compound & case & functional & remark & O K-edge absorption onset at a cross section of 0.25 Mb [eV] & normalized first moment of the O K-edge XAS spectrum over 528–548 eV [eV] & energy position of peak 1 of 3 in the O K-edge X-ray absorption near-edge structure [eV] & hν at the 2nd of 3 O K-edge absorption maxima [eV] & O K-edge absorption peak energy (3rd of 3 peaks) [eV] \\
\hline
underdense amorphous InGaZnO4 of density 5.24 g/cm³ & O atom (neighbours Zn at 2.01 Å (which has 4 O), Zn at 2.01 Å (4 O), In at 2.15 Å (6 O), In at 2.24 Å (6 O); 2.38 Å from the defect) at an O vacancy (charge +2; the missing O was bonded to 2 In and 1 Zn; nearest metals In at 2.0 Å, In at 2.1 Å, Zn at 2.3 Å, Ga at 3.1 Å and Zn at 3.2 Å), 1 eV smearing, energy calibration from the experimental ZnO peak position & r2SCAN with half a core hole & such values missed their lab check; a learned potential made the glass; includes a lasting rearrangement of the glass & 531.68 & 538.39 & 533.9 & 537.6 & 540.2 \\